Calculated properties

* cubic Nd₂Zr₂O₇ (neodymium zirconium oxide) (Fd-3m, cubic): DFT (PBEsol) highest zone-centre mode frequency (LO/TO splitting included) 742 1/cm